Simulation summary

[r2SCAN+rVV10] MgCoS₂ (R3m, No. 160): volume = 20 Å³/atom